When Pt substituting for Ni (site 1 of 2) in Ni6CuGe (P-6m2) (1 in 18) is calculated with MS-PBEl (remark: doubtful: it includes the strain energy of another functional's geometry), the energy of substitution is -0.20 eV.
When the Al_Co defect in SnCuPdCo (P3m1, No. 156) (1 of 9 replaced) is calculated with DFT (PBEsol) (remark: doubtful), the energy of substitution is -1.15 eV.
When the Au_Ni defect in Al2Cu8NiRu (P3m1, No. 156) (1 of 4 replaced) is calculated with DFT (PBEsol), the energy of substitution is 0.43 eV.
When the Re_Mo defect in MoTaSi (P-62m, No. 189) (1 of 9 replaced) is calculated with DFT (PBEsol), the energy of substitution is -0.20 eV.
We ran hybrid DFT (HSE06) on Cu substituting for Zn (site 2 of 2) in Ba2Zn2PAsO (Cm) (1 in 8) (remark: doubtful: it includes the strain energy of another functional's geometry) and found that its energy of substitution is 1.06 eV.
When the Bi_Hf defect (3-fold site) in Hf8C4N (R-3m, No. 166) (1 of 16 replaced) is calculated with DFT (r2SCAN), the energy of substitution is 4.28 eV.
When the Sb_Ru defect in Al2Ru (I4/mmm, No. 139) (1 of 9 replaced) is calculated with DFT (PBEsol) (remark: doubtful), the energy of substitution is 5.15 eV.
When the Br_O defect in delafossite AlAgO2 (R-3m, No. 166) (1 of 14 replaced) is calculated with DFT (PBEsol), the energy of substitution is 5.05 eV.
We ran WC on the Ag_Ir defect in Al6IrSi2 (P31m, No. 157) (1 of 6 replaced) (remark: doubtful: it includes the strain energy of another functional's geometry) and found that its energy of substitution is 2.83 eV.
We ran PET-OMat-S (machine-learned potential) on the Ni_Si defect in MnV5Si2 (P-4m2, No. 115) (1 of 8 replaced) and found that its energy of substitution is 1.26 eV.
When the Nb_Hf defect in HfK2PoO6 (Fm-3m, No. 225) (1 of 4 replaced) is calculated with r²SCAN-L, the energy of substitution is 1.26 eV.
When the Pb_Ga defect (site 3 of 3) in ordered Ga0.5Al0.5P (C2, No. 5) (1 of 9 replaced) is calculated with DFT (LDA) (remark: doubtful: it includes the strain energy of another functional's geometry), the energy of substitution is 2.11 eV.